DFT results

rev-vdW-DF2 on r2SCAN+rVV10 geometries run on one Re atom on free-standing monolayer 1H-MoS2 with one S vacancy in the upper face (remark: the same calculation in r2SCAN+rVV10 missed its lab check; a second code binds it more weakly) finished: energy at the top of the pass-through barrier, relative to the atom far from the sheet = -1.45 eV
r2SCAN+rVV10 run on one Au atom on free-standing monolayer 1H-WS2 with two neighbouring empty S columns (remark: this method missed its lab check) finished: energy at the top of the pass-through barrier, relative to the atom far from the sheet = -0.50 eV, E_f of the penetration transition state (μ_Au = bulk Au) = 3.32 eV, energy of the penetration transition state referenced to the adatom on the pristine sheet = 0.47 eV
RPBE-D3(0) on r2SCAN+rVV10 geometries run on one Si atom on free-standing graphene with a single C vacancy (remark: r2SCAN+rVV10 missed the one such barrier measured; partly strain, at r2SCAN+rVV10's lattice constant) finished: ΔE from the free atom to the saddle point for through-sheet diffusion = -6.69 eV
HSE06+rVV10 on r2SCAN+rVV10 geometries run on one Mo atom on free-standing monolayer 1H-WSe2 with O in place of one Se of the upper face (remark: the same calculation in r2SCAN+rVV10 missed its lab check) finished: energy at the top of the pass-through barrier, relative to the atom far from the sheet = 0.17 eV, energy of the penetration transition state referenced to the adatom on the pristine sheet = 0.92 eV
r2SCAN+rVV10 run on lone Al atom on a substrate-free pristine 1T-HfS₂ single layer (remark: this method missed its lab check; may not be converged) finished: energy at the top of the pass-through barrier, relative to the atom far from the sheet = 1.11 eV, E_f of the penetration transition state (μ_Al = bulk Al) = 4.84 eV
r2SCAN+rVV10 run on single Sb atom on a freestanding h-BN sheet, one layer thick, with one B atom removed (remark: this method missed its lab check; the top is a crossing of two electronic states) finished: energy at the top of the pass-through barrier, relative to the atom far from the sheet = -1.62 eV, E_f of the penetration transition state (μ_Sb = bulk Sb) = 1.17 eV, energy of the penetration transition state referenced to the adatom on the pristine sheet = -1.46 eV
RPBE on r2SCAN+rVV10 geometries run on one Mo atom on free-standing monolayer 1H-MoS2 with Nb in place of one Mo (remark: the same calculation in r2SCAN+rVV10 missed its lab check) finished: energy at the top of the pass-through barrier, relative to the atom far from the sheet = 0.60 eV, energy of the penetration transition state referenced to the adatom on the pristine sheet = 1.42 eV
RPBE on rev-vdW-DF2 geometries run on one Sr atom on free-standing monolayer 1H-TaS2 with two S vacancies, one in each face and as close as they can be (remark: the same calculation in r2SCAN+rVV10 missed its lab check) finished: energy at the top of the pass-through barrier, relative to the atom far from the sheet = 0.08 eV, energy of the penetration transition state referenced to the adatom on the pristine sheet = 4.19 eV
rev-vdW-DF2 on r2SCAN+rVV10 geometries run on single Fe atom on freestanding pristine monolayer WSe₂ in the 1H phase (remark: the same calculation in r2SCAN+rVV10 missed its lab check; the saddle is unconfirmed) finished: energy at the top of the pass-through barrier, relative to the atom far from the sheet = -0.60 eV
r2SCAN+rVV10 run on lone Zn atom on a substrate-free pristine 1T-HfS₂ single layer (remark: this method missed its lab check; may not be converged) finished: energy at the top of the pass-through barrier, relative to the atom far from the sheet = 3.23 eV, E_f of the penetration transition state (μ_Zn = bulk Zn) = 4.92 eV
rev-vdW-DF2 on r2SCAN+rVV10 geometries run on single Zr atom on a freestanding h-BN sheet, one layer thick, with one N atom removed (remark: the same calculation in r2SCAN+rVV10 missed its lab check) finished: energy at the top of the pass-through barrier, relative to the atom far from the sheet = -0.93 eV, energy of the penetration transition state referenced to the adatom on the pristine sheet = 0.16 eV
HSE06+rVV10 on r2SCAN+rVV10 geometries run on one Au atom on free-standing monolayer 1H-MoS2 with one S vacancy in the upper face, at 6% biaxial tension (remark: the same calculation in r2SCAN+rVV10 missed its lab check; the highest hop lies on one face, not in the crossing) finished: energy at the top of the pass-through barrier, relative to the atom far from the sheet = -1.25 eV, energy of the penetration transition state referenced to the adatom on the pristine sheet = -0.15 eV
r2SCAN+rVV10 run on Hf adatom on a free-standing InSe monolayer containing a single top-layer Se vacancy (remark: this method missed its lab check; may not be converged; the atom pulls one of the sheet's from its place; the highest hop lies on one face, not in the crossing) finished: energy at the top of the pass-through barrier, relative to the atom far from the sheet = -4.03 eV, E_f of the penetration transition state (μ_Hf = bulk Hf) = 2.66 eV, energy of the penetration transition state referenced to the adatom on the pristine sheet = 0.62 eV